Q: What does PET-MAD-S 1.6 (machine-learned potential) give for Y₆InBN₈ (space group C2/m, monoclinic)?
A: The average volume per atom is 15.2 Å³ per atom.

Q: What does vdW-DF-C09 give for SrPbCl₄ (strontium lead chloride) (space group P4/nmm, tetragonal)?
A: The E_f is -2.04 eV/atom.